Computed values

* SrAlBO4 (P63): r2SCAN calculated electronic band gap 4.83 eV
* CaCd(OH)4 (Pm): HSE06 calculated electronic band gap 4.54 eV
* Ca3PN (Pnma): r²SCANh calculated electronic band gap 2.13 eV
* BeCN2 (Pbcm): r2SCAN calculated electronic band gap 1.95 eV